AMSET in r²SCAN run on Zn₂VN₃ [No. 36], temperature: 300, carriers: electrons, doping: 19 finished: μn at 300 K from AMSET = 109 cm² V⁻¹ s⁻¹, AMSET-predicted Seebeck coefficient α at 300 K for 10¹⁹ cm⁻³ electron doping = -237 μV/K, AMSET power factor at 300 K and optimal electron doping = 7.9 μW/(cm K²)
r2SCAN run on Y₇ZrW₄N₁₆ [No. 6] finished: V/N = 15.1 Å3/atom
strained cells' stresses (r²SCAN+rVV10) run on Mg₃BiSb₅ [No. 24], temperature: 900, bands: hse06, carriers: electrons, doping: 19 finished: P-wave modulus (AMSET input) = 50 GPa
HSE06 run on Li₂SrZr₂N₄ [No. 166] finished: net magnetization = 0.00 μ_B/atom
r2SCAN run on RhSbTe [P213] finished: enthalpy of formation = -0.56 eV atom⁻¹
HSE06 run on Sr2Ga2O5 [Pbca] finished: theoretical Eg = 4.82 eV
r2SCAN run on NbPtGa [No. 216] finished: crystallographic density Dx = 10.85 g/cm^3, energy relative to competing phases = -46 meV atom⁻¹, cohesion energy = 5.71 eV atom⁻¹
Boltzmann equation in PET-MAD, on a structure that the potential relaxed and DFT didn't, with Cu's mass set to 16 run on CuScO₂ [No. 166], temperature: 300, mass of: Cu, mass: 16.0 finished: average lattice thermal conductivity at 300 K from the Boltzmann transport equation (machine-learned potential, mass of one element changed) = 27.23 W m⁻¹ K⁻¹, phonon thermal conductivity κph in the best heat-conducting direction at 300 K with the mass of one atomic species altered (Boltzmann transport, machine learning interatomic potential) = 34.58 W m⁻¹ K⁻¹, smallest principal value of the MLIP-based BTE lattice thermal conductivity tensor at 300 K with the mass of one element artificially altered = 23.55 W m⁻¹ K⁻¹, lattice thermal conductivity anisotropy ratio κ_max/κ_min at 300 K (BTE, machine-learned potential, one element's mass changed) = 1.47, average κL at 300 K without isotope scattering (MLIP, BTE, one element's mass altered) = 27.35 W m⁻¹ K⁻¹, mean relative phonon linewidth at 300 K (BTE, machine-learning potential, one element's mass changed) = 1.18 %
Boltzmann equation in PET-MAD, on a structure that the potential relaxed and DFT didn't run on Be3SeS2 [Imm2], temperature: 300 finished: κC/(κP + κC) at 300 K (phonon BTE, ML potential) = 0.11 %, proportion of heat-carrying phonon scattering due to 4-phonon interactions at 300 K (Peierls-Boltzmann equation, machine-learning force field) = 4.0 %, phonon mean-free-path at a normalised accumulated thermal conductivity of 0.5 at 300 K (Peierls–Boltzmann equation, ML interatomic potential) = 211.7 nm, κph(300 K) along a from Boltzmann transport with a machine-learned force field = 55.86 W m⁻¹ K⁻¹, lattice thermal conductivity κb at 300 K from BTE calculations with an ML potential = 81.17 W m⁻¹ K⁻¹, lattice thermal conductivity along the c axis at 300 K (BTE, MLIP) = 57.04 W m⁻¹ K⁻¹
r²SCAN+rVV10 run on BeGeN₂ [No. 26] finished: net magnetization = 0.00 μ_B/atom
Boltzmann transport in two models of scattering (r²SCAN's bands fitted to HSE06's, with spin-orbit coupling) run on CdSb₂ [No. 98], temperature: 600, bands: hse06, doping: 19 finished: two-signed Seebeck coefficient S (T = 600 K) = -31 μV/K
AMSET without the carriers' screening of phonons (r²SCAN's bands fitted to HSE06's, with spin-orbit coupling) run on NaBiTeSe [No. 216] finished: μh (AMSET, 900 K) = 1 cm² V⁻¹ s⁻¹, AMSET power factor S²σ at optimal hole doping at 900 K = 7.8 μW/(cm K²), Seebeck coefficient calculated with AMSET at 900 K and a hole concentration of 10¹⁹ cm⁻³ = 596 μV/K, peak p-type ZT at 900 K with an assumed lattice thermal conductivity = 0.57, AMSET hole mobility along the second-best axis at 900 K = 1 cm² V⁻¹ s⁻¹, Fröhlich scattering rate for holes in the pristine material at 900 K = 682.6 per ps